DFT results

Q: What does DFT (LDA) give for cubic K2SiF6 in Fm-3m (+3% biaxial strain in the (001) plane, other dimensions held)?
A: The energy difference ΔE with respect to the unstrained lattice is 6.369 meV per atom and the average in-plane stress (tensile positive) is 2.557 GPa.

Task: estimate the DFT-PBE result for rhombohedral ordered Cd0.4Zn0.6O in R3m, #160 ((10-10)-plane biaxial strain: +3%).
Answer: energy difference ΔE with respect to the unstrained lattice 11.60 meV per atom and average in-plane stress (tensile positive) 4.446 GPa

Task: estimate the PET-MAD-S 1.6 (machine-learned potential) result for tetragonal TiZrBa2O6 in P4/mmm, #123 ((110) in-plane biaxial strain of +2%, no out-of-plane cell relaxation).
Answer: energy difference ΔE with respect to the unstrained lattice 12.70 meV per atom and average in-plane stress (tensile positive) 7.021 GPa

Q: What does DFT-PBE give for hexagonal Nb5N6 in P63/mcm, #193 ((10-10)-plane biaxial strain: -0.8%)?
A: The energy difference ΔE with respect to the unstrained lattice is 2.592 meV per atom and the average in-plane stress (tensile positive) is -4.473 GPa.